{"compound": "PdGaSb", "space_group": "F-43m, cubic", "method": "DFT (r2SCAN)", "incompressibility [GPa]": 99}